First-principles data

Li2MgGe [Fm-3m] by DFT-r2SCAN -> formation energy -0.30 eV per atom
Hf8TaTlGa2C6Bi2 [R-3m] by r2SCAN+rVV10 -> density 12.14 g/cm³, energy above competing phases 6 meV/atom, cohesive energy 6.91 eV/atom, states at Fermi level 0.25 per eV per atom
LaSbI6 [P1] by DFT-r2SCAN -> density 4.89 g/cm³, energy above competing phases 35 meV/atom, cohesive energy 2.79 eV/atom
HfTaPd6 [P6_3/mmc] by DFT-r2SCAN -> bulk modulus 211 GPa
MnFe6Co4Al [Pmm2] by DFT-r2SCAN -> net magnetic moment 0.00 μB per atom
ScPd5Ga2 [I4/mmm] by DFT-r2SCAN -> bulk modulus 161 GPa
B96CO15 [R3m] by DFT-r2SCAN -> formation energy -0.70 eV per atom
VRhGa2 [P4/nmm] by DFT-r2SCAN -> largest atomic moment 1.13 μB, magnetisation 0.00 T, size of the spin polarisation at Fermi level 0.00 %, lead of parallel spins over the best other order -11 meV per magnetic atom
Ni5SiTe2 [I4/mmm] by DFT-r2SCAN -> volume 16.2 Å³ per atom
LaMg8 [I4/mmm] by DFT-r2SCAN -> formation energy -0.03 eV per atom
ZnIn2SiAs4 [I-4] by DD-r2SCANH with spin-orbit coupling -> calculated band gap 0.98 eV
La3BiO6 [R-3], (0001) surface by G0W0 from r2SCAN, with the vacuum from r2SCAN -> electron affinity by G0W0 at the most stable face 0.12 eV, ionisation energy by G0W0 at the most stable face 4.57 eV
PdSiS [Pca21] by r2SCAN+rVV10 -> density 5.66 g/cm³, energy above competing phases 140 meV/atom, cohesive energy 4.70 eV/atom
monoclinic lanthanum dititanate by DFT-r2SCAN -> bulk modulus 145 GPa
Ca2Be2As2S [R-3m] by G0W0 with spin-orbit coupling -> calculated band gap 1.90 eV
BaReO4 [Cmcm] by DFT-r2SCAN -> bulk modulus 131 GPa
Ta2Os5GeB2 [P4/mbm] by DFT-PBEsol -> density 18.17 g/cm³, energy above competing phases -4 meV/atom, states at Fermi level 0.36 per eV per atom
NbV5C3 [C2/m], (001) surface by DFT-r2SCAN -> surface energy 2.75 J/m²
Y2GaRhW2O12 [P21] by DFT-HSE06 -> calculated least direct gap 2.82 eV
SiTe [P21/c] by r2SCAN+rVV10 -> formation energy -0.02 eV per atom
Zn9Ge8Ta2O30 [R-3] by DFT-r2SCAN -> bulk modulus 185 GPa
Rb2MgZnF6 [P4/mmm] by DFT-r2SCAN -> shear modulus 45 GPa, Young's modulus 114 GPa
natisite-type Na2TiGeO5, (001) surface by DFT-r2SCAN -> ionization potential 3.46 eV
Ti4BN2 [Cmcm] by r2SCAN+rVV10 -> bulk modulus 236 GPa
Li2Ca9PbNi4Si8O32 [P1], element: O by DFT-r2SCAN -> energy of a vacancy of O in a face 2.33 eV
K2AgVSe4 [Fddd] by r2SCAN+rVV10 -> density 4.01 g/cm³, cohesive energy 3.55 eV/atom
CdGa2SnAs4 [I-42m], (103) surface by HSE06, as a correction to r2SCAN+rVV10 -> ionisation energy by HSE06 4.92 eV, electron affinity by HSE06 at the most stable face 4.13 eV
Ge3Si9N16 [P-6] by DFT-HSE06 -> calculated band gap 5.26 eV
GaPHCl [P-3m1], (0001) surface by HSE06, as a correction to r2SCAN+rVV10 -> ionisation energy by HSE06 8.24 eV, electron affinity by HSE06 at the most stable face 5.40 eV
CsPa3O2N4 [C2/m] by r2SCAN+rVV10 -> volume 17.8 Å³ per atom
K12Hg2BiTe5 [R-3m] by r2SCAN+rVV10 -> density 3.32 g/cm³, energy above competing phases 16 meV/atom, cohesive energy 2.36 eV/atom
BiFeF4 [P4/nnc] by DFT-r2SCAN -> largest atomic moment 3.37 μB, magnetisation 0.00 T, lead of parallel spins over the best other order -1 meV per magnetic atom